Calculations on Sc2AlGaO6 in R3 with GGA-PBEsol yield a mixing enthalpy with respect to R32 ScAlO3 and R32 ScGaO3 of -2.314 meV per atom.